Computed values

HSE06 on r2SCAN geometries run on amorphous multicomponent oxide with In, Ga and Zn cations in a mole ratio of 2:1:2, O atom (bonded to 1 In, 1 Ga and 1 Zn; 3.11 Å from the defect) at an O vacancy (charge 0; the missing O was bonded to 2 In and 2 Zn; nearest metals Zn at 1.8 Å, In at 1.9 Å, Zn at 2.2 Å, In at 2.5 Å and In at 2.9 Å) (remark: such values missed their lab check; a learned potential made the glass; it may ionize in a larger cell) finished: quadrupole coupling C_Q of ¹⁷O = -4.50 MHz